Simulation summary

one Si atom on free-standing monolayer 1H-WSe2 lacking two Se atoms, one from each face and as near each other as possible, at its landing spot on the sheet by HSE06-D3(BJ) on r2SCAN+rVV10 geometries (remark: bonds of the sheet break open) -> computed gap between the filled and empty levels at Γ (in a periodic sheet of 79 atoms) 1.57 eV